DFT results

Crystal & Space group & Method & Result \\
\hline
tetragonal YSi2 & - & r²SCAN & net magnetic moment 0.00 μB/atom \\
CuInTeS & I212121, orthorhombic & r2SCAN+rVV10 & bulk modulus 62 GPa \\
RhGeF6 & P-1, triclinic & HSE & formation energy -2.14 eV/atom \\
Ba2LuHfHO5 & P4/mmm, tetragonal & r²SCAN & volume 15.1 Å³/atom \\
(20-1) GeSiSe3 surface & C2/m, monoclinic & r2SCAN+D4 & surface energy 0.27 J/m2 \\
HfNiPd & P4/nmm, tetragonal & r²SCAN & volume 15.4 Å³/atom \\
LuCu2O4 & I41/a, tetragonal & r2SCAN+U+rVV10 & bulk modulus 188 GPa \\
(10-1) SrBi2O4 surface & C2/c, monoclinic & r2SCAN+U & surface energy 0.26 J/m2 \\